{"compound": "Au₃Sb₂(112̄0)", "space_group": "R3̄m", "system": "5.9 Å thick film", "method": "DFT (LDA)", "remark": "doubtful: it includes the strain energy of another functional's geometry", "γ_surf [J m⁻²]": 0.87}
{"compound": "LaCrAs2", "space_group": "R-3m", "system": "(11-20) surface, 4.0 Å film", "method": "GAM", "remark": "doubtful: it includes the strain energy of another functional's geometry", "γ_surf [J m⁻²]": 0.60}
{"compound": "CsCl-type ZnSc(110)", "system": "9.3 Å thick film", "method": "DFT (PBEsol)", "γ_surf [J m⁻²]": 1.48}
{"compound": "Cu₂ScMg(101̄0)", "space_group": "P6₃/mmc", "system": "3.8 Å thick film", "method": "DFT (r2SCAN)", "γ_surf [J m⁻²]": 1.68}